{"formula": "gaseous Ni(iPr-dad)2", "case": "iPr-dad: 1,4-diisopropyl-1,4-diazabutadiene", "xc": "ωB97M(2)//PBE0-D3(BJ)", "energy of the broken-symmetry triplet relative to the broken-symmetry singlet [kJ/mol]": 37.4}
{"formula": "ion-pair production in the gas phase (e + MoO2(NH2)2 → MoO2(NH2)⁺ + NH2⁻ + e)", "xc": "r2SCAN-D4//ωB97X-D3(BJ)", "remark": "not checked against measurements", "thermochemical threshold energy at 0 K [eV]": 11.64}
{"formula": "(0001) surface of β-Si3N4 covered by 6.0 NH2 and 6.0 NH per nm²", "case": "reaction N-H* + SiMe3(NC4H8) → N-SiMe3* + pyrrolidine (first ligand exchange), 1.50 nm² surface cell", "xc": "ωB97M-V//r2SCAN+rVV10 with a CCSD(T) cluster correction", "remark": "r2SCAN+rVV10 missed its lab check on barriers", "activation barrier (from the adsorbed state) [eV]": 1.69, "transition-state energy (relative to the separated reactants) [eV]": 1.00, "reverse barrier (from the adsorbed products) [eV]": 1.78, "overall barrier (largest rise from any state to a later one, desorption included) [eV]": 1.69}
{"formula": "amorphous ternary oxide containing indium and gallium in a mole ratio of 1 to 2", "case": "O atom (bonded to 2 In and 2 Ga; 3.99 Å from the defect) at interstitial H (charge +1; as a hydroxyl; nearest metals Ga at 2.5 Å, In at 2.6 Å, In at 2.6 Å, In at 2.9 Å and In at 2.9 Å)", "xc": "LAK on r2SCAN geometries", "remark": "such values missed their lab check; a learned potential made the glass; includes a lasting rearrangement of the glass", "quadrupole coupling C_Q of ¹⁷O [MHz]": 2.70}
{"formula": "p(2×2) asymmetric-dimer phase of bare Si(100)", "case": "band of the Hf-Cl stretch of Cl bonded to Hf (the higher in wavenumber of 2 such; one mode per cell) at the reacting site after the step HfCl4 → HfCl3* + Cl*, cell area 1.2 nm²", "xc": "rev-vdW-DF2", "remark": "not checked against measurements; the product may have lower forms", "infrared intensity (per cell, field normal to the surface) [km/mol]": 17}
{"formula": "a free-standing (001) film of 6 cation layers cut from polar orthorhombic (Pca21) Hf0.5Zr0.5O2", "case": "polar axis c, Hf and Zr in alternate planes, with 2 HCl taken up on each face per 26 Å² cell, faces named by its polarization as cut", "xc": "r2SCAN on r2SCAN+rVV10 geometries", "remark": "not checked against measurements", "energy of the crystal that it was cut from relative to the bulk monoclinic (P21/c) phase [meV per cation]": 55.3}
{"formula": "Si0.5Ge0.5 (100) (2x1, H termination, 1 H/dimer atom)", "case": "reaction Si-H* + HfCl4 → Si-HfCl3* + HCl (ligand exchange on a hydrogen-ended surface), 1.22 nm² surface cell", "xc": "ωB97M-V//r2SCAN+rVV10", "remark": "not checked against measurements; one random arrangement of the alloy", "adsorption energy before reaction (negative if bound) [eV]": -0.57, "reaction energy (from the separated reactants to the separated products) [eV]": 1.38, "reaction energy (from the separated reactants to the adsorbed products, before desorption) [eV]": 0.98, "desorption energy of the gaseous product [eV]": 0.40}
{"formula": "ZrO2 (polar orthorhombic, No. 29) doped with Lu and Ta on 12.5% and 12.5% of the cation sites respectively", "case": "0 GPa, one Zr24Lu4Ta4O64 quasirandom supercell, spatially uniform +P to −P switching, cross-plane oxygen motion through Pbcm", "xc": "r2SCAN+rVV10", "mean travel of the anions relative to the cations [Å]": 0.697, "effective charge of an anion over its travel [e]": -2.02}
{"formula": "gas-phase dissociative electron attachment e⁻ + ZnCl(OiPr) → ZnCl + OiPr⁻", "xc": "r2SCAN-D4//ωB97X-D3(BJ)", "remark": "not checked against measurements", "thermochemical threshold energy at 0 K [eV]": 1.77}
{"formula": "bare TiN(100)", "case": "C atom (bonded to N and 2 C; 4.2 Å above the adsorbate-free surface's top heavy atom) of intact adsorbed benzotriazole, coverage 0.86 per nm²", "xc": "r2SCAN ΔSCF on r2SCAN+rVV10 geometries", "remark": "not checked against measurements; the hole is probably overscreened in this small cell; a charge-transfer final state, so the main line may lie higher", "core-level C 1s binding-energy shift (relative to C bonded to N and 2 C in gaseous benzotriazole, 1.36, 1.39 and 1.41 Å from its heavy neighbours, after adding the adsorbate-free surface's work function) [eV]": -2.58, "final-state (screening) part of the C 1s shift (relative to C bonded to N and 2 C in gaseous benzotriazole, 1.36, 1.39 and 1.41 Å from its heavy neighbours, after adding the adsorbate-free surface's work function) [eV]": -2.48}
{"formula": "amorphous InGaZnO4 cooled from the melt at 270 K/ps", "case": "O atom (bonded to 1 In and 2 Ga; 3.85 Å from the defect) at interstitial H (charge -1; as H on metal; nearest metals In at 1.7 Å, Zn at 3.0 Å, Ga at 3.2 Å, Zn at 3.4 Å and Zn at 3.5 Å)", "xc": "r²SCAN", "remark": "not checked against measurements; a learned potential made the glass; usually not the lowest form at this charge; without the cell's charged background, about 0.2 eV higher per unit of positive charge; with the core hole its sign may differ", "initial-state O 1s binding-energy shift (relative to its element's mean in the defect-free film) [eV]": 0.65, "initial-state O 1s binding-energy shift (relative to the same atom without the defect) [eV]": -0.03}
{"formula": "the gas-phase ion-pair formation e⁻ + FeI → Fe⁺ + I⁻ + e⁻", "xc": "r2SCAN-D4//ωB97X-D3(BJ)", "remark": "not checked against measurements; a ground state's spin is unsure", "thermochemical threshold energy at 0 K [eV]": 7.32}
{"formula": "8-formula-unit anatase TiO2 cell containing 2 Er_Ti and 1 oxygen vacancy (V_O)", "case": "most stable ordering identified (P1), optimized at zero stress, undistorted anatase axes labeled so that a ≤ b, single-domain state at 0 K and fixed strain", "xc": "r2SCAN+rVV10 with PBEsol's Born charges and ε∞", "remark": "this method missed its lab check; the anatase cell is probably only metastable; the anatase cell is partly reconstructed", "mean static permittivity": 20.5, "static permittivity along a": 16.6, "static permittivity along b": 23.0, "static permittivity along c": 21.8}
{"formula": "wurtzite-type GaN containing Hf at 6.25% of cation sites and charge-balancing cation vacancies at 2.08% of cation sites", "case": "zero stress, single Ga44Hf3N48 SQS, homogeneous polarization switching via the nonpolar h-BN-like phase", "xc": "LDA", "remark": "the same calculation in r2SCAN+rVV10 missed its lab check; real films switch at far lower fields", "intrinsic coercive field from the path's steepest slope (forward) [MV/cm]": 32.0, "intrinsic coercive field from the path's steepest slope (backward) [MV/cm]": 32.0}
{"formula": "monoclinic (P21/c) Hf0.5Zr0.5O2", "case": "stress-free, one quasi-random Hf16Zr16O64 cell", "xc": "r2SCAN+rVV10", "mean Born effective charge of Hf [e]": 5.18, "mean Born effective charge of Zr [e]": 5.26, "mean Born effective charge of O [e]": -2.61}
{"formula": "pristine (001) facet of C54-type TiSi2", "case": "C atom (bonded to O and Co, and to 2 Si and Ti of the surface) of intact adsorbed CoCp(CO)2, θ = 0.64 nm⁻²", "xc": "r2SCAN ΔSCF on r2SCAN+rVV10 geometries", "remark": "not checked against measurements; the thin slab distorts; the surface is metastable, as it has a lower form; at best metastable, as a reacted form is lower; a bond of the surface opens", "core-level C 1s binding-energy shift (relative to C bonded to O and Co in gaseous CoCp(CO)2, after adding the adsorbate-free surface's work function) [eV]": -4.87, "initial-state part of the C 1s shift (relative to C bonded to O and Co in gaseous CoCp(CO)2, after adding the adsorbate-free surface's work function) [eV]": -1.35, "final-state (screening) part of the C 1s shift (relative to C bonded to O and Co in gaseous CoCp(CO)2, after adding the adsorbate-free surface's work function) [eV]": -3.52}